DFT results

Calculations on interstitial H paired with Cu substituting for Mo in Mo in Im-3m (separated by 1.68 Å, 2 host atoms adjacent to both, 3 Mo around H, 108-site supercell) with PBEsol on rescaled r²SCAN geometries (remark: not checked against measurements) yield a pair binding energy (positive when binding is favorable) of 0.415 eV.
With RPBE on rescaled r²SCAN geometries, we obtain for the Cu-Cl complex (substitutional Cu and off-center substitutional Cl on two Ru sites) in Ru (ruthenium metal) in P6_3/mmc, #194 (96-site supercell) (remark: the same calculation in r2SCAN missed its lab check on indium's pairs in Cu and Ag; may include binding to the vacancy beside Cl) a binding energy of the lowest-energy configuration found (positive = attractive) of 0.360 eV.
With PBEsol on rescaled r²SCAN geometries, we obtain for the Mn-Mn pair (Mn on Al's site) in RuAl in Pm-3m (CsCl type structure, 108-site supercell, 5.18 Å apart, on lattice sites 5.17 Å apart, sharing 1 host neighbour, parallel moments) (remark: not checked against measurements; the lone Mn would take another site where the host is poor in Ru) a pair binding energy (positive when binding is favorable) of -0.018 eV.